Computed values

We ran r²SCAN on Ga4InLu3O12 (R3) (remark: doubtful: it includes the strain energy of another functional's geometry) and found that its energy of mixing from GaLuO3 and GaInO3 in the R3 structure is 2.513 meV/atom.